Calculated properties

La3FeGa3Ge2 in P-62m, (10-10) surface, 18.5 Å film | r2SCAN+rVV10 | work function: 2.91 eV
HfZr2Pd4As4 in P1, neutral As vacancy (VAs) (site 2 of 4), 33-atom supercell, referenced to the pure elements | PET-OMat-S (machine-learned potential) | formation energy: 2.73 eV
RhCu5Al6 in Cmmm, (010) surface, 6.3 Å slab | PBEsol (remark: doubtful) | density of states within about 0.2 eV of the Fermi level: 0.299 states/eV per atom
RuAl2 in Fddd, Mn substituting for Ru, 25% Mn | r²SCAN | net spin moment of the cell: 0.975 μB | largest spin moment on one atom: 2.086 μB